DFT results

Our DFT code (PBE) predicts that Rh3Ru/Ru(0001) under +2% strain has an εd of -2.05 eV, a minimum exchange energy with the second layer of 0.46 eV, an OH adsorption energy relative to the scaling line of -0.02 eV and an oxygen reduction overpotential of 1.53 V.

RPBE predicts that Rh-covered Ir(111) under a strain of +2% at 200 °C has an εd of -1.70 eV, a minimum exchange energy with the second layer of 0.14 eV and an adsorption energy of CO of -1.64 eV.

VASP (RPBE) gives Pt3Sn/Re/Pd(111) at +1.2% strain, 150 °C an εd of -2.65 eV, a minimum exchange energy with the second layer of 0.40 eV, an adsorption energy of CO of -0.839 eV, a stretching frequency ν(M–CO) at the on-top site of 429 cm^-1 and a C-O stretch freq. (CO, top site) of 2053 cm^-1.

VASP (RPBE) gives Rh/Re(0001) at +1.5% strain, 180 °C an εd of -1.77 eV, a minimum exchange energy with the second layer of 0.62 eV, an adsorption energy of CO of -1.29 eV and an adsorbed CO coverage of 0.25 ML.

VASP (RPBE) gives Au/Ag/Pd(111) at +2% strain an εd of -3.44 eV, a minimum exchange energy with the second layer of 0.06 eV, an OH adsorption energy relative to the scaling line of 0.07 eV and an oxygen reduction overpotential of 0.833 V.

VASP (RPBE) gives the Rh3Ni/Ru(0001) system at a strain of −1.7% and a temperature of 250 °C an εd of -1.86 eV, a minimum exchange energy with the second layer of 0.28 eV, an adsorption energy of CO of -1.47 eV and a C-O stretch freq. (CO, top site) of 2032 cm^-1.

Our DFT code (PBE) gives Ag3Pt/Re/Pd(111) at +2% strain, 50 °C an εd of -4.22 eV, a minimum exchange energy with the second layer of 0.34 eV, an adsorption energy of CO of -1.80 eV, a stretching frequency ν(M–CO) at the on-top site of 463 cm^-1 and a C-O stretch freq. (CO, top site) of 2021 cm^-1.

Our DFT code (PBE) predicts that −1% strained Pt(111) has an εd of -2.29 eV, a minimum exchange energy with the second layer of 0.00 eV, an OH adsorption energy relative to the scaling line of 0.33 eV, an oxygen reduction overpotential of 0.696 V and a hydrogen evolution overpotential of 0.31 V.

Our DFT code (PBE) predicts that the Pd(111)-supported Pt layer under an external strain of +1% has an εd of -2.13 eV, a minimum exchange energy with the second layer of -0.02 eV and an oxygen reduction overpotential of 0.709 V.

Our DFT code (PBE) gives Cu/Pd(111) at −2% strain an εd of -1.80 eV, a minimum exchange energy with the second layer of -0.43 eV, an OH adsorption energy relative to the scaling line of -0.32 eV and an oxygen reduction overpotential of 1.64 V.

RPBE gives Pd/Rh/Pt(111) (ε = +2%) an εd of -1.91 eV, a minimum exchange energy with the second layer of 0.51 eV and an OH adsorption energy relative to the scaling line of 0.02 eV.

VASP (RPBE) gives the Rh3Ag/Ir(111) surface an εd of -1.64 eV, a minimum exchange energy with the second layer of 0.20 eV, an oxygen reduction overpotential of 1.27 V, a hydrogen evolution overpotential of 0.29 V and a U_diss of 0.62 V.

Our DFT code (PBE) predicts that Pd3Ru/Ru/Ir(111) at +2% strain has an εd of -2.43 eV, a minimum exchange energy with the second layer of 0.88 eV, an OH adsorption energy relative to the scaling line of -0.28 eV and an oxygen reduction overpotential of 1.62 V.

VASP (RPBE) gives the Pd3Ir/Ir(111) system at a strain of +2% and a temperature of 50 °C an εd of -2.03 eV, a minimum exchange energy with the second layer of 0.51 eV, an adsorption energy of CO of -2.04 eV, a stretching frequency ν(M–CO) at the on-top site of 512 cm^-1 and a C-O stretch freq. (CO, top site) of 2024 cm^-1.

RPBE predicts that Pd/Cu/Ru(0001) at −0.2% strain, 190 °C has an εd of -1.96 eV and a minimum exchange energy with the second layer of -0.08 eV.

Our DFT code (PBE) predicts that the Ru3Ge/Ru(0001) system at a strain of −2% and a temperature of 200 °C has an εd of -1.62 eV, a minimum exchange energy with the second layer of 1.62 eV, an adsorption energy of CO of -1.78 eV and an adsorbed CO coverage of 0.50 ML.

Our DFT code (PBE) predicts that Rh/Ir/Ru(0001) (ε = +2%) has an εd of -1.88 eV, a minimum exchange energy with the second layer of 0.13 eV, an oxygen reduction overpotential of 1.50 V, a hydrogen evolution overpotential of 0.44 V and a U_diss of 0.72 V.

Our DFT code (PBE) predicts that the Pd3Zn/Ir(111) system at a strain of +0.5% and a temperature of 240 °C has an εd of -2.32 eV, a minimum exchange energy with the second layer of 0.54 eV, a C-O stretch freq. (CO, top site) of 2055 cm^-1 and an adsorbed CO coverage of 0.50 ML.

VASP (RPBE) predicts that Pt-covered Rh(111) under a strain of +2% at 100 °C has an εd of -2.25 eV, a minimum exchange energy with the second layer of 0.29 eV, a stretching frequency ν(M–CO) at the on-top site of 472 cm^-1, an adsorbate desorption temperature of 321 K and an adsorbed CO coverage of 0.25 ML.